Simulation summary

Task: estimate the r2SCAN-L result for Rh3Hg2Sb (rhodium mercury antimonide) in P-3m1.
Answer: DOS near EF (about ±0.2 eV) 0.716 states/eV per atom

Q: What does optB88-vdW give for the Ta-Pd compound Ta2Pd in I4/mcm?
A: The DOS near EF (about ±0.2 eV) is 1.001 states/eV per atom and the ΔE relative to P4/nmm is 179.3 meV/atom.

Q: What does WC give for In2CO in R-3m?
A: The DOS near EF (about ±0.2 eV) is 0.144 states/eV per atom.

Q: What does DFT (LDA) give for GaMo2C MAX phase?
A: The DOS near EF (about ±0.2 eV) is 0.543 states/eV per atom.

Task: estimate the DFT-HSE06 result for Sc2PBi in P6_3/mmc (+1.5% biaxial strain in the (11-20) plane).
Answer: DOS near EF (about ±0.2 eV) 0.305 states/eV per atom, E_strained − E_unstrained 4.185 meV/atom and mean in-plane stress (negative in compression) 1.931 GPa

Q: What does LDA+SOC give for CaPd2Sb in R-3m (on the lattice of SrPd2Sb)?
A: The DOS near EF (about ±0.2 eV) is 0.446 states/eV per atom and the average Fermi velocity is 6.133 10⁵ m/s.

Task: estimate the DFT-PBEsol result for the Ti-Ru-Al compound Ti2RuAl in Immm.
Answer: DOS near EF (about ±0.2 eV) 0.964 states/eV per atom, average Fermi velocity 2.739 10⁵ m/s, modulus of rigidity (Hill average) 73.80 GPa, E_VRH 191.6 GPa, free-carrier plasma energy averaged over all directions 4.135 eV and mean ρ0 × λ over crystal directions 10.06 10⁻¹⁶ Ω m²

Task: estimate the OFR2 result for beta1-AlCu3.
Answer: DOS near EF (about ±0.2 eV) 0.265 states/eV per atom and average Fermi velocity 11.79 10⁵ m/s

Task: estimate the DFT-PBEsol result for BaMgHg2Al2 in P-3m1 (on the lattice of BaMgAu2Al2).
Answer: DOS near EF (about ±0.2 eV) 0.418 states/eV per atom

Q: What does WC give for Sc2SeP in R-3m?
A: The DOS near EF (about ±0.2 eV) is 0.404 states/eV per atom and the average Fermi velocity is 5.387 10⁵ m/s.

Task: estimate the DFT-HSE06 result for the La-Zn compound LaZn3 in Pmmn (on the lattice of LaAl3).
Answer: DOS near EF (about ±0.2 eV) 0.687 states/eV per atom

Task: estimate the r2SCAN+SOC result for TiSnTe4 (titanium tin telluride) in P3m1 (+1.5% biaxial strain in the (0001) plane).
Answer: DOS near EF (about ±0.2 eV) 0.437 states/eV per atom

Q: What does SCAN give for Hf3NbC4 in P4/mmm?
A: The DOS near EF (about ±0.2 eV) is 0.202 states/eV per atom.

Q: What does DFT-r2SCAN give for NbMoGe4 (niobium molybdenum germanide) in C2/m?
A: The DOS near EF (about ±0.2 eV) is 0.295 states/eV per atom, the free-carrier plasma energy averaged over all directions is 4.034 eV and the mean ρ0 × λ over crystal directions is 18.20 10⁻¹⁶ Ω m².

Task: estimate the DFT-r2SCAN result for SrAg2PbS4 in I-42m (-0.75% uniaxial strain along [100]).
Answer: DOS near EF (about ±0.2 eV) 0.555 states/eV per atom, E_strained − E_unstrained 0.334 meV/atom and uniaxial stress (tension positive) -0.640 GPa

Task: estimate the DFT-PBEsol result for CaZn2La in Fm-3m.
Answer: DOS near EF (about ±0.2 eV) 0.728 states/eV per atom, free-carrier plasma energy averaged over all directions 4.509 eV and mean ρ0 × λ over crystal directions 13.20 10⁻¹⁶ Ω m²

Task: estimate the DFT-PBEsol result for the Li-Ti-Ir compound LiTi2Ir3 in P4/mmm.
Answer: DOS near EF (about ±0.2 eV) 0.369 states/eV per atom

Q: What does DFT-r2SCAN give for the Nb-V-W compound Nb2VW in Fm-3m?
A: The DOS near EF (about ±0.2 eV) is 1.243 states/eV per atom and the average Fermi velocity is 5.143 10⁵ m/s.

Q: What does rev-vdW-DF2 give for Sn3TeSe5 in R3 (on the lattice of Pt3TeSe5)?
A: The DOS near EF (about ±0.2 eV) is 0.272 states/eV per atom.

Q: What does DFT-PBEsol give for ScHfRuCo in F-43m?
A: The DOS near EF (about ±0.2 eV) is 0.421 states/eV per atom, the average Fermi velocity is 3.885 10⁵ m/s, the modulus of rigidity (Hill average) is 79.71 GPa, the E_VRH is 207.2 GPa, the single-crystal elastic constant C11 is 298.7 GPa and the single-crystal elastic constant C12 is 109.3 GPa.

Q: What does r2SCAN+D3(BJ) give for NbCdI4 in C2/m?
A: The DOS near EF (about ±0.2 eV) is 0.758 states/eV per atom.

Q: What does mBEEF give for the Ta-In compound Ta3In in P4/mmm (-1.2% biaxial strain in the (100) plane)?
A: The DOS near EF (about ±0.2 eV) is 0.539 states/eV per atom, the average Fermi velocity is 3.652 10⁵ m/s, the E_strained − E_unstrained is 4.082 meV/atom and the mean in-plane stress (negative in compression) is -2.778 GPa.

Q: What does DFT-r2SCAN give for Cd2La2Sb2N in I4/mmm?
A: The DOS near EF (about ±0.2 eV) is 0.363 states/eV per atom.

Q: What does DFT-HSE06 give for ScCoRhSi2 (scandium cobalt rhodium silicide) in I-4m2?
A: The DOS near EF (about ±0.2 eV) is 0.284 states/eV per atom, the modulus of rigidity (Hill average) is 101.1 GPa, the E_VRH is 254.7 GPa, the single-crystal elastic constant C11 is 291.7 GPa, the single-crystal elastic constant C12 is 127.5 GPa and the single-crystal elastic constant C13 is 108.2 GPa.